Q: What does PBEsol give for AuCu3-type MgPd3 (r2SCAN structure)?
A: The ballistic-limit conductance per cross-sectional area, current crossing the (001) plane is 0.938 ×10¹⁵ S/m², the ballistic-limit conductance per cross-sectional area, current crossing the (110) plane is 0.980 ×10¹⁵ S/m² and the ballistic-limit conductance per cross-sectional area, current crossing the (111) plane is 0.990 ×10¹⁵ S/m².

Q: What does r2SCAN-D4//ωB97X-D3(BJ) give for the polar dissociation of an isolated NCl2Br molecule to NClBr⁺ and Cl⁻ by electron impact (remark: not checked against measurements)?
A: The minimum energy thermochemically required for the reaction at 0 K is 7.60 eV.

Task: estimate the r2SCAN+rVV10 result for NaCl-type GaN with O substituting 12.5% of the anions, charge-balanced by vacancies on 4.17% of the cation sites (stress-free, Ga46N42O6 cell) (remark: not checked against measurements).
Answer: cell parameter a 4.216 Å

Task: estimate the PBEsol ΔSCF on r2SCAN+rVV10 geometries result for a surface Si atom (bonded to 2 Si and Ge, and to O of the adsorbate; 1.4 Å below the adsorbate-free surface's top heavy atom) beside reacted O2 (inserted into a surface Si-Si bond) on Si0.5Ge0.5(100)-2×1 with 1 ML of H (one on every dimer atom) (coverage 0.82 per nm²) (remark: one random arrangement of the alloy; other products may be lower).
Answer: silicon 2p3/2 ionisation energy referred to the adsorbate-free surface's vacuum level after calibration against a single measured line 104.74 eV and Si 2p3/2 binding energy shift relative to the substrate peak 0.66 eV

Task: estimate the ωB97M-V//ωB97X-D3(BJ) result for the gas-phase dissociation Me-amd⁻ → CH3NC(CH3)NCH2⁻ + H (parent molecule: the neutral radical of the N,N'-dimethylacetamidinato ligand) (remark: not checked against measurements).
Answer: E_diss at 0 K 3.30 eV

Q: What does r2SCAN give for a vacant O site with NH introduced, near the interface of amorphous Al2O3 on amorphous In3GaZn2O8 (0.4 Å into the amorphous Al2O3 from interface 1) (remark: one site in one model; this method missed its lab check)?
A: The N-H bond distance, charge state 0 is 1.018 Å, the harmonic N–H stretching wavenumber in charge state 0 is 3422 cm⁻¹, the anharmonic N-H stretch wavenumber, charge state 0 is 3251 cm⁻¹, the harmonic N-D stretch wavenumber at charge state 0 is 2500 cm⁻¹ and the N-D local vibrational mode (LVM) frequency with anharmonic correction, charge state 0 is 2409 cm⁻¹.

Q: What does harmonic transition-state theory on rev-vdW-DF2 give for the reaction SiH2I* → SiH2* + I* on Co/Si-terminated CoSi(100) (remark: this method missed its lab check on barriers; the saddle has no imaginary mode on a rigid slab)?
A: The 200 °C forward rate constant, log10(k/s⁻¹) is 11.0, the 300 °C forward rate constant, log10(k/s⁻¹) is 11.2, the 400 °C forward rate constant, log10(k/s⁻¹) is 11.4 and the log10 of the reverse rate constant in s⁻¹ at 300 °C, per site at unit coverages is 12.8.

Task: estimate the PBE0-D3(BJ) result for the gas-phase reaction AlMe2(tBu) → AlMe2 + tBu.
Answer: Al-L bond length in the reactant (L = leaving ligand, bound through C) 1.984 Å, overall Wiberg-Mayer bond order between the leaving ligand and the rest of the complex 0.74, relaxed force constant of the cleaved bond, before cleavage 203 N/m, q_Bader(LG), reactant (LG = leaving group) -0.76 e and unrelaxed electronic dissociation energy 320 kJ mol⁻¹

Task: estimate the r2SCAN+rVV10 result for a surface Ni atom (bonded to H, 6 Al and 4 Ni, and to Si of the adsorbate; 0.1 Å above the adsorbate-free surface's top heavy atom; one of 2 alike) beside intact adsorbed SiH2Cl2 on bare NiAl(110) (coverage 1.08 per nm²) (remark: partly dissociated, with a bond stretched by over 18%).
Answer: Ni-H bond distance 1.53 Å, minimum bond distance r_min(Ni–Al) 2.51 Å, maximum bond distance r_max(Ni–Al) 2.57 Å, min. Ni-Ni bond distance 2.79 Å, upper end of the Ni–Ni bond-length range 2.96 Å and interatomic distance of the Ni-Si bond (substrate to adsorbate) 2.25 Å

Q: What does rev-vdW-DF2 give for CHC adlayer/MoSi2(10-11) (hexagonal phase, Si-terminated) (1.07 nm² cell) (remark: not checked against measurements)?
A: The mean energy of formation per adsorbate from CH4(g) and H2(g) at 0.9 per nm² is 2.29 eV, the mean energy of formation per adsorbate from CH4(g) and H2(g) at 1.9 per nm² is 2.41 eV, the mean energy of formation per adsorbate from CH4(g) and H2(g) at 2.8 per nm² is 2.58 eV, the mean energy of formation per adsorbate from CH4(g) and H2(g) at 4.7 per nm² is 2.74 eV and the mean energy of formation per adsorbate from CH4(g) and H2(g) at 6.6 per nm² is 2.95 eV.

Q: What does r2SCAN-D4//ωB97X-D3(BJ) give for gaseous BMe3(OH2) (name: aquatrimethylboron) (remark: not checked against measurements)?
A: The IP_vert is 9.66 eV and the adiabatic ionization energy is 8.40 eV.

Q: What does r2SCAN-D4//ωB97X-D3(BJ) give for the gas-phase ion-pair formation e⁻ + PhSH → Ph⁺ + SH⁻ + e⁻ (parent molecule: benzenethiol) (remark: not checked against measurements)?
A: The minimum energy thermochemically required for the reaction at 0 K is 9.56 eV.